Relaxed structures from a DFT study of Be on Ga's site next to Sn on Ga's site in GaN (P63mc)

They can include metastable forms and reference structures, such as a clean host or a free molecule. Learned potentials proposed many of the starting structures, and made any amorphous part.

A periodic cell (BeGa76N78Sn), relaxed in HSE06:
156
Lattice="11.1469 -2.7582 5.178 -1.5924 -8.2745 10.356 6.3697 -5.5163 -10.356" pbc="T T T"
N 7.965 -6.435 -8.403
Ga 6.372 -7.352 -7.773
N 6.371 -7.353 -5.817
N 9.564 -7.353 -5.818
N 4.773 -4.594 -5.832
N 12.834 -7.302 -5.746
Ga 6.369 -9.193 -5.181
Ga 4.779 -6.433 -5.183
Ga 7.967 -6.433 -5.186
Ga 11.179 -6.427 -5.239
N 12.741 -9.281 -3.257
N 11.073 -6.392 -3.257
N 6.368 -9.193 -3.228
N 9.556 -9.193 -3.226
N 15.921 -9.192 -3.225
N 4.768 -6.435 -3.229
N 7.945 -6.431 -3.229
N 3.185 -3.676 -3.214
N 6.362 -3.679 -3.231
Sn 12.782 -7.332 -2.659
Ga 14.364 -10.155 -2.588
Ga 4.774 -10.116 -2.587
Ga 7.954 -10.117 -2.591
Ga 11.121 -10.15 -2.587
Ga 6.356 -7.356 -2.592
Ga 9.511 -7.359 -2.588
Ga 15.953 -7.34 -2.624
Ga 4.778 -4.6 -2.58
Ga 7.952 -4.591 -2.587
N 6.35 -12.866 -0.636
N 4.781 -10.111 -0.639
N 7.964 -10.112 -0.639
N 11.148 -10.116 -0.637
N 14.332 -10.118 -0.637
N 3.18 -7.372 -0.632
N 6.369 -7.355 -0.639
N 9.555 -7.355 -0.638
N 12.744 -7.352 -0.589
N 4.777 -4.6 -0.629
N 7.96 -4.593 -0.632
N 11.144 -4.594 -0.637
N 3.183 -1.835 -0.629
Ga 4.724 -11.953 -0.014
Ga 7.948 -11.954 -0.005
Ga 11.148 -11.964 0.01
Ga 14.328 -11.965 0.011
Ga 6.364 -9.197 -0.003
Ga 9.552 -9.198 0.003
Ga 12.74 -9.223 0.022
Ga 4.77 -6.446 0
Ga 7.954 -6.433 0
Ga 11.123 -6.419 0.022
Ga 14.362 -6.418 0.025
Ga 3.181 -3.678 0
Ga 6.367 -3.671 0.014
Ga 1.584 -0.912 -0.001
N 4.799 -11.944 1.947
N 7.968 -11.95 1.948
N 3.203 -9.178 1.948
N 9.568 -14.715 1.97
N 11.159 -11.959 1.958
N 14.324 -11.959 1.96
N 6.378 -9.189 1.95
N 9.562 -9.196 1.954
N 12.738 -9.196 1.96
N 1.593 -6.435 1.953
N 4.782 -6.43 1.952
N 7.967 -6.437 1.95
N 11.145 -6.431 1.961
N 3.184 -3.678 1.952
N 6.375 -3.664 1.969
N 9.555 -3.665 1.959
Ga 6.379 -12.868 2.582
Ga 9.56 -12.867 2.583
Ga 12.742 -12.901 2.637
Ga 4.786 -10.108 2.581
Ga 7.965 -10.113 2.586
Ga 11.149 -10.126 2.599
Ga 14.329 -10.124 2.597
Ga 6.372 -7.352 2.586
Ga 9.554 -7.359 2.594
Ga 12.737 -7.355 2.595
Ga 3.191 -7.348 2.583
Ga 1.593 -4.596 2.587
Ga 4.781 -4.591 2.583
Ga 7.969 -4.596 2.585
Ga 11.141 -4.585 2.599
Ga 3.189 -1.838 2.583
Ga 6.4 -1.821 2.646
N 6.371 -12.87 4.538
N 9.553 -12.86 4.534
N 1.594 -10.117 4.524
N 4.779 -10.112 4.537
N 7.963 -10.111 4.539
N 11.155 -10.138 4.548
N 3.186 -7.35 4.539
N 6.372 -7.354 4.54
N 9.56 -7.365 4.543
N 12.734 -7.355 4.545
N 1.595 -4.594 4.542
N 4.784 -4.589 4.538
N 7.973 -4.608 4.535
N 11.132 -4.581 4.549
N 14.238 -15.571 4.576
N 12.745 -12.983 4.576
Be 12.774 -14.692 5.136
Ga 6.395 -3.657 5.118
Ga 4.779 -11.952 5.169
Ga 11.185 -12.004 5.167
Ga 14.304 -11.998 5.166
Ga 7.964 -11.95 5.171
Ga 3.187 -9.19 5.169
Ga 6.371 -9.193 5.173
Ga 9.565 -9.209 5.176
Ga 12.739 -9.203 5.177
Ga 1.592 -6.435 5.177
Ga 4.781 -6.432 5.171
Ga 7.968 -6.44 5.172
Ga 11.141 -6.425 5.178
Ga 3.19 -3.674 5.17
Ga 9.53 -3.621 5.167
N 12.83 -14.659 6.997
N 11.148 -11.959 7.131
N 7.946 -11.941 7.126
N 3.179 -9.199 7.124
N 6.363 -9.196 7.126
N 9.557 -9.202 7.129
N 4.769 -6.452 7.126
N 7.967 -6.457 7.127
N 1.588 -6.438 7.131
N 11.146 -6.435 7.132
Ga 12.767 -12.856 7.732
Ga 9.536 -12.824 7.768
Ga 1.589 -10.108 7.776
Ga 4.771 -10.115 7.764
Ga 7.956 -10.104 7.765
Ga 11.151 -10.117 7.764
Ga -0.011 -7.354 7.769
Ga 3.176 -7.366 7.769
Ga 6.367 -7.363 7.766
Ga 9.562 -7.368 7.768
N 4.774 -10.114 9.715
N 7.96 -10.11 9.714
N 11.146 -10.114 9.72
N 3.18 -7.358 9.723
N 6.368 -7.356 9.714
N 9.554 -7.358 9.722
Ga 11.152 -11.952 10.353
Ga 7.956 -11.939 10.366
Ga 3.189 -9.198 10.37
Ga 6.366 -9.196 10.359
Ga 9.55 -9.198 10.365
N 11.147 -11.954 12.307
N 6.368 -9.195 12.293
N 9.544 -9.197 12.315
Ga 7.938 -10.096 12.993

A periodic cell (BeGa76N78Sn), relaxed in DD-r2SCAN (18.4% exact exchange):
156
Lattice="11.0986 -2.7462 5.1569 -1.5855 -8.2385 10.3138 6.342 -5.4924 -10.3138" pbc="T T T"
N 7.93 -6.406 -8.369
Ga 6.344 -7.32 -7.741
N 6.343 -7.321 -5.793
N 9.521 -7.32 -5.794
N 4.753 -4.574 -5.808
N 12.775 -7.272 -5.723
Ga 6.341 -9.153 -5.159
Ga 4.758 -6.404 -5.161
Ga 7.932 -6.405 -5.164
Ga 11.128 -6.398 -5.217
N 6.34 -9.153 -3.215
N 9.515 -9.153 -3.213
N 12.686 -9.243 -3.244
N 15.852 -9.151 -3.211
N 4.747 -6.406 -3.215
N 7.91 -6.402 -3.216
N 11.023 -6.362 -3.245
N 3.171 -3.66 -3.2
N 6.334 -3.663 -3.218
Ga 4.753 -10.072 -2.576
Ga 7.92 -10.072 -2.58
Ga 11.073 -10.106 -2.576
Ga 14.302 -10.112 -2.577
Ga 6.328 -7.324 -2.581
Ga 9.468 -7.326 -2.577
Sn 12.726 -7.3 -2.647
Ga 15.885 -7.307 -2.612
Ga 4.757 -4.58 -2.569
Ga 7.918 -4.57 -2.576
N 6.324 -12.81 -0.633
N 4.761 -10.066 -0.636
N 7.929 -10.067 -0.636
N 11.1 -10.072 -0.635
N 14.269 -10.074 -0.635
N 3.166 -7.339 -0.629
N 6.341 -7.322 -0.637
N 9.514 -7.322 -0.636
N 12.688 -7.32 -0.584
N 4.757 -4.579 -0.626
N 7.926 -4.572 -0.63
N 11.095 -4.573 -0.635
N 3.169 -1.827 -0.626
Ga 4.705 -11.901 -0.013
Ga 7.914 -11.901 -0.004
Ga 11.099 -11.911 0.01
Ga 14.266 -11.912 0.011
Ga 6.337 -9.156 -0.003
Ga 9.511 -9.158 0.004
Ga 12.685 -9.183 0.024
Ga 4.749 -6.417 0
Ga 7.92 -6.405 0.001
Ga 11.074 -6.39 0.024
Ga 14.3 -6.389 0.026
Ga 3.168 -3.662 0.001
Ga 6.34 -3.654 0.014
Ga 1.577 -0.908 0
N 4.78 -11.891 1.939
N 7.934 -11.897 1.94
N 11.11 -11.906 1.95
N 9.52 -9.156 1.946
N 3.19 -9.137 1.94
N 6.35 -9.148 1.942
N 1.586 -6.406 1.946
N 4.762 -6.401 1.944
N 7.932 -6.408 1.942
N 3.17 -3.661 1.944
N 9.526 -14.65 1.962
N 14.263 -11.906 1.951
N 12.683 -9.155 1.953
N 11.096 -6.402 1.954
N 6.347 -3.648 1.961
N 9.513 -3.649 1.951
Ga 6.352 -12.812 2.572
Ga 9.518 -12.81 2.573
Ga 12.687 -12.843 2.626
Ga 4.766 -10.063 2.571
Ga 7.931 -10.068 2.576
Ga 11.1 -10.081 2.589
Ga 14.267 -10.08 2.587
Ga 3.178 -7.315 2.573
Ga 6.345 -7.32 2.576
Ga 9.513 -7.327 2.584
Ga 12.682 -7.323 2.586
Ga 1.586 -4.576 2.577
Ga 4.76 -4.57 2.573
Ga 7.935 -4.576 2.575
Ga 11.093 -4.564 2.589
Ga 3.175 -1.83 2.573
Ga 6.372 -1.813 2.636
N 6.344 -12.814 4.52
N 9.511 -12.803 4.515
N 1.587 -10.073 4.506
N 4.758 -10.068 4.519
N 7.929 -10.067 4.52
N 11.107 -10.093 4.53
N 3.172 -7.318 4.521
N 6.344 -7.322 4.521
N 9.518 -7.333 4.525
N 12.679 -7.323 4.527
N 1.588 -4.574 4.524
N 4.763 -4.569 4.519
N 7.938 -4.588 4.516
N 11.084 -4.561 4.531
N 14.181 -15.505 4.556
N 12.69 -12.921 4.556
Be 12.721 -14.626 5.116
Ga 11.136 -11.95 5.147
Ga 4.758 -11.899 5.149
Ga 14.243 -11.944 5.145
Ga 3.173 -9.15 5.149
Ga 3.176 -3.658 5.15
Ga 6.366 -3.642 5.097
Ga 9.49 -3.606 5.147
Ga 7.929 -11.897 5.15
Ga 6.343 -9.153 5.153
Ga 9.523 -9.168 5.156
Ga 12.683 -9.162 5.157
Ga 1.585 -6.407 5.156
Ga 4.76 -6.404 5.15
Ga 7.934 -6.412 5.151
Ga 11.093 -6.397 5.157
N 12.777 -14.593 6.972
N 7.911 -11.888 7.097
N 11.1 -11.907 7.103
N 3.165 -9.158 7.096
N 6.335 -9.155 7.097
N 9.516 -9.162 7.101
N 1.582 -6.409 7.102
N 4.749 -6.424 7.097
N 7.933 -6.43 7.098
N 11.097 -6.407 7.103
Ga 9.493 -12.767 7.737
Ga 12.713 -12.798 7.702
Ga 1.582 -10.064 7.745
Ga 4.75 -10.071 7.733
Ga 7.921 -10.06 7.734
Ga 11.103 -10.072 7.733
Ga -0.011 -7.321 7.738
Ga 3.162 -7.334 7.738
Ga 6.339 -7.33 7.735
Ga 9.52 -7.336 7.737
N 4.753 -10.07 9.675
N 7.926 -10.066 9.675
N 11.098 -10.069 9.68
N 3.167 -7.325 9.684
N 6.34 -7.324 9.675
N 9.513 -7.325 9.682
Ga 7.922 -11.887 10.325
Ga 11.103 -11.899 10.312
Ga 3.175 -9.157 10.328
Ga 6.338 -9.155 10.317
Ga 9.508 -9.157 10.323
N 6.341 -9.154 12.243
N 11.098 -11.901 12.257
N 9.503 -9.157 12.264
Ga 7.905 -10.052 12.939

A periodic cell (BeGa76N78Sn), relaxed in r2SCAN:
156
Lattice="11.1433 -2.7573 5.1844 -1.5919 -8.2718 10.3687 6.3676 -5.5145 -10.3687" pbc="T T T"
N 7.962 -6.432 -8.414
Ga 6.37 -7.349 -7.781
N 6.369 -7.35 -5.825
N 9.56 -7.35 -5.826
N 12.832 -7.298 -5.754
N 4.772 -4.592 -5.839
Ga 6.367 -9.19 -5.185
Ga 4.777 -6.43 -5.188
Ga 7.964 -6.431 -5.191
Ga 11.174 -6.425 -5.245
N 12.737 -9.285 -3.264
N 11.064 -6.386 -3.265
N 6.365 -9.19 -3.233
N 9.553 -9.19 -3.231
N 15.916 -9.188 -3.23
N 4.766 -6.432 -3.233
N 7.941 -6.428 -3.234
N 3.184 -3.674 -3.217
N 6.36 -3.677 -3.236
Sn 12.778 -7.328 -2.66
Ga 14.361 -10.152 -2.59
Ga 4.772 -10.113 -2.589
Ga 7.952 -10.113 -2.593
Ga 11.117 -10.147 -2.588
Ga 6.354 -7.353 -2.593
Ga 9.506 -7.356 -2.59
Ga 15.949 -7.337 -2.625
Ga 4.777 -4.598 -2.581
Ga 7.95 -4.589 -2.589
N 6.349 -12.862 -0.638
N 4.779 -10.107 -0.641
N 7.961 -10.108 -0.641
N 11.144 -10.113 -0.639
N 14.327 -10.115 -0.639
N 3.179 -7.369 -0.634
N 6.366 -7.352 -0.641
N 9.552 -7.352 -0.64
N 12.739 -7.349 -0.582
N 4.776 -4.598 -0.63
N 7.958 -4.591 -0.634
N 11.14 -4.591 -0.639
N 3.182 -1.834 -0.63
Ga 11.144 -11.959 0.011
Ga 14.324 -11.96 0.012
Ga 4.723 -11.95 -0.013
Ga 7.946 -11.949 -0.003
Ga 6.362 -9.193 -0.002
Ga 9.549 -9.195 0.005
Ga 12.736 -9.221 0.025
Ga 4.768 -6.443 0.001
Ga 7.952 -6.431 0.002
Ga 11.118 -6.416 0.025
Ga 14.358 -6.415 0.028
Ga 3.18 -3.677 0.001
Ga 6.365 -3.669 0.015
Ga 1.583 -0.911 0.001
N 4.798 -11.94 1.948
N 7.965 -11.945 1.949
N 3.202 -9.174 1.949
N 9.564 -14.709 1.971
N 11.155 -11.954 1.96
N 14.32 -11.955 1.961
N 6.376 -9.186 1.952
N 9.558 -9.193 1.955
N 12.734 -9.193 1.963
N 1.592 -6.432 1.955
N 4.781 -6.427 1.953
N 7.964 -6.434 1.952
N 11.141 -6.428 1.964
N 3.183 -3.676 1.953
N 6.373 -3.663 1.971
N 9.552 -3.664 1.96
Ga 6.377 -12.863 2.587
Ga 9.556 -12.862 2.587
Ga 12.738 -12.895 2.642
Ga 4.785 -10.104 2.586
Ga 7.963 -10.109 2.591
Ga 11.145 -10.122 2.604
Ga 14.325 -10.12 2.602
Ga 9.551 -7.356 2.599
Ga 12.733 -7.353 2.6
Ga 3.19 -7.345 2.588
Ga 6.37 -7.349 2.591
Ga 1.592 -4.594 2.592
Ga 4.779 -4.589 2.587
Ga 7.967 -4.594 2.589
Ga 11.138 -4.582 2.603
Ga 3.187 -1.837 2.587
Ga 6.398 -1.82 2.651
N 6.37 -12.865 4.543
N 9.55 -12.855 4.538
N 1.593 -10.113 4.53
N 4.777 -10.108 4.542
N 7.961 -10.107 4.544
N 6.37 -7.351 4.545
N 9.557 -7.362 4.548
N 12.73 -7.352 4.549
N 3.185 -7.347 4.544
N 1.594 -4.592 4.547
N 4.782 -4.587 4.542
N 7.971 -4.606 4.539
N 14.233 -15.565 4.58
N 12.741 -12.979 4.581
N 11.152 -10.133 4.553
N 11.129 -4.579 4.554
Be 12.771 -14.686 5.143
Ga 6.392 -3.655 5.124
Ga 11.182 -11.999 5.175
Ga 14.299 -11.992 5.173
Ga 4.778 -11.947 5.178
Ga 7.962 -11.945 5.179
Ga 3.186 -9.187 5.178
Ga 6.369 -9.19 5.181
Ga 9.562 -9.205 5.184
Ga 12.735 -9.199 5.185
Ga 1.591 -6.432 5.185
Ga 4.779 -6.429 5.178
Ga 7.966 -6.437 5.18
Ga 11.137 -6.422 5.185
Ga 3.189 -3.673 5.178
Ga 9.528 -3.619 5.174
N 12.832 -14.65 7
N 11.145 -11.954 7.139
N 7.943 -11.935 7.134
N 3.178 -9.195 7.133
N 6.361 -9.192 7.134
N 9.554 -9.199 7.138
N 4.768 -6.45 7.134
N 7.965 -6.456 7.135
N 1.588 -6.435 7.139
N 11.142 -6.433 7.14
Ga 12.764 -12.85 7.744
Ga 9.532 -12.818 7.779
Ga 1.589 -10.104 7.788
Ga 4.77 -10.111 7.776
Ga 7.953 -10.1 7.777
Ga 11.148 -10.113 7.775
Ga -0.011 -7.351 7.78
Ga 3.174 -7.363 7.78
Ga 6.365 -7.36 7.777
Ga 9.559 -7.365 7.779
N 4.772 -10.11 9.726
N 7.958 -10.106 9.726
N 11.143 -10.11 9.731
N 3.179 -7.355 9.735
N 6.366 -7.353 9.726
N 9.551 -7.355 9.733
Ga 7.954 -11.935 10.381
Ga 11.148 -11.947 10.368
Ga 3.188 -9.194 10.384
Ga 6.364 -9.192 10.374
Ga 9.547 -9.194 10.379
N 11.143 -11.949 12.321
N 6.367 -9.191 12.308
N 9.541 -9.194 12.329
Ga 7.937 -10.093 13.01
